First-principles data

## α-cristobalite SiO2(101) with 4.9 single silanols per nm², reaction O-Hf(OiPr)3* → O-Hf(OH)(OiPr)2* + MeCH=CH2 (alkene elimination; following O-H* + Hf(OiPr)4 → O-Hf(OiPr)3* + iPrOH; the grafted Hf is bonded to one O and one OH of the surface), 1.63 nm² cell
r2SCAN+rVV10 results
length of the new O-H bond in the product (shorter of two): 0.96 Å
length of the new O-H bond in the product (longer of two): 0.97 Å

## gaseous SiH2ClOC(CF3)(CHC(CF3)(O))
ωB97X-D3(BJ) results
dipole moment: 1.23 D

## hydroxylated wurtzite ZnO(0001), with 5.6 bridging OH per nm², ordered monolayer of the aminosilane C12H29NSi (O-H* + R-SiMe2(NMe2) → O-SiMe2R* + HNMe2, R = octyl), 2.77 molecules per nm², 1 per cell
optB88-vdW on rev-vdW-DF2 geometries results
remark: not checked against measurements; the polar slab has an unscreened field
average reaction energy per adsorbate (uncoated surface and gas as reference, negative = favourable): -1.68 eV

## otherwise clean (110)-oriented GaAs surface, reaction PHC(CH3)3* → PH* + H* + CH2C(CH3)2(g) (β-hydride elimination; the group's β H atom goes to a surface As atom that is three or more bonds from its site) at two bonded surface atoms (Ga-PHC(CH3)3 and As-H), surface cell area 1.35 nm²
transition-state theory on HSE06-D3(BJ)//r2SCAN+rVV10 results
remark: not checked against measurements; a higher saddle may lie on the way
log10 k (k in s⁻¹) at 400 °C: -5.3
log10 k (k in s⁻¹) at 550 °C: -1.8
log10 k (k in s⁻¹) at 700 °C: 0.6

## N on O's site with added F near the interface of amorphous HfO2 on amorphous In2O3, 2.3 Å into the amorphous In2O3 from interface 1
HSE results
remark: one site in one model
integrated spin density in charge state +3: 1 Bohr magnetons
largest atomic Hirshfeld spin population, on N, charge state +3: 0.52 Bohr magnetons

## additional C atom in a-W2C, mean across simulation boxes, uncorrected for zero-point motion
PBEsol on rescaled r2SCAN geometries results
remark: not checked against measurements; a learned potential made the glass
E_sol per atom at the most stable site, diamond reference: -0.18 eV

## one Zr adatom at the triangular-microfaceted B step of the Ti(0001) surface
transition-state theory on RPBE with PBEsol's prefactor results
remark: the same calculation in r2SCAN+rVV10 missed its lab check on barriers; the prefactor is assumed, and may be tenfold off
rate constant k(25 °C) per path for descent of the step by the exchange mechanism: 1.6e+06 s⁻¹
rate constant k(100 °C) per path for descent of the step by the exchange mechanism: 2.3e+07 s⁻¹
rate constant k(250 °C) per path for descent of the step by the exchange mechanism: 5e+08 s⁻¹
rate constant k(400 °C) per path for descent of the step by the exchange mechanism: 2.8e+09 s⁻¹

## Ga-on-Hf substitutional defect near the amorphous HfO2/amorphous InGaZnO4 heterointerface, distance to interface 2 = 0.6 Å, in a-HfO2, O coordination number 8
HSE results
remark: one site in one model
integrated spin density in charge state -1: 0.00 Bohr magnetons
distance from the Ga atom to its nearest bonded neighbor, O, in the -1 charge state: 1.904 angstrom
IAO charge on the gallium atom (q = -1): 1.02 e

## Si3H8* → SiH3SiHSiH3* + H* on Si-terminated TiSi(210) (b < c < a)
rev-vdW-DF2 results
remark: not checked against measurements; an adsorbate has partly split
energy change of the surface reaction, each species adsorbed on its own: -0.42 eV

## aqueous [WOF2(OH)3]²⁻ ion, spin-1/2 octahedral complex
ωB97M-V/SMD//B3LYP-D4 with no outer waters results
W–F Wiberg bond index (min): 0.38
largest Wiberg index of any bond between tungsten and fluorine: 0.47
Wiberg bond order between W and the oxo ligand: 1.61
smallest Wiberg bond order among the W–OH bonds: 0.59
WBI_max(W–OH): 0.66

## gas-phase ion-pair formation e⁻ + Co(CO)2(NO)(NMe3) → Co(CO)(NO)(NMe3)⁻ + CO⁺ + e⁻
r2SCAN-D4//ωB97X-D3(BJ) results
remark: not checked against measurements
thermochemical threshold E_th(0 K): 15.11 eV

## cleavage reaction H2O2(a) → 2 OH(a) on the N(CH3)2-covered Mo(110) facet (4.5 N(CH3)2 per square nanometre), 1.12 nm² surface supercell
optB88-vdW//rev-vdW-DF2 results
remark: not checked against measurements
energy change of the surface reaction, each species adsorbed on its own: -5.16 eV

## InAlP2 (P-4m2), Sn on P's site
G0W0 from r2SCAN + r2SCAN relaxation energies results
remark: not converged with the cell's size; not checked against measurements
(+1/0) CTL above the VBM: 0.56 eV
acceptor ionization energy (0/-1): 1.03 eV

## aqueous cleavage of the Si-C bond of Si(OH)2-CH2 in the ring Si(OH)2CH2(SiH2CH2) (a cluster model of SiC or SiCO) by HF, microsolvated by 3 extra waters, 1 mol/L etchant, associative route
ωB97M-V/SMD//B3LYP-D4 results
remark: this method missed its lab check
free energy of the pre-reaction complex with respect to the isolated reactants at 25 °C: 24.0 kJ/mol
Gibbs energy of activation for TS1 measured from the separated reactants (Si-F formation and H transfer, 25 °C): 65.9 kJ/mol
G_rel of the intermediate (adduct, 25 °C, separated reactants as reference): 63.6 kJ/mol
Gibbs energy at 25 °C of the second activated complex (Si–C bond scission and 2 hydrogen transfers) taking the separated reactants as zero: 95.9 kJ/mol
relative Gibbs energy of the post-reaction complex (25 °C, separated reactants as zero): -169.4 kJ/mol

## Al(CH3)2Cl* → Al(CH3)Cl* + CH3* step on a mixed Al/Rh-terminated RhAl(110) slab carrying 7.9 co-adsorbed CH3 per nm² beforehand, 1.01 nm² surface supercell
r2SCAN+rVV10//rev-vdW-DF2 results
remark: the same calculation in rev-vdW-DF2 missed its lab check on clean surfaces' barriers; it binds differently on the clean surface
change in transition-state energy from the clean surface, with both energies relative to the gas: 3.22 eV

## gaseous GeCl2, name: germanium dichloride
binary-encounter-Bethe (BEB) theory on G0W0 levels//ωB97X-D3(BJ) results
remark: not checked against measurements
electron-impact TICS at 100 eV: 9.87 Å²
electron-impact TICS at 200 eV: 7.40 Å²
electron-impact TICS at 500 eV: 4.14 Å²
electron-impact TICS at 1000 eV: 2.46 Å²